Simulation summary

Compound & Case & Functional & Surface deformation energy [eV] & Deformation energy of the adsorbate [eV] & Interaction energy between the distorted adsorbate and distorted surface [eV] & Adsorption energy contribution from nonlocal vdW correlation [eV] \\
\hline
SiMe3(OH) adsorbed on α-quartz SiO2(0001) with 9.7 geminal silanols per nm² & non-dissociative adsorption, θ = 0.70 nm⁻² & r2SCAN+rVV10 & 0.30 & 0.03 & -1.09 & -0.22 \\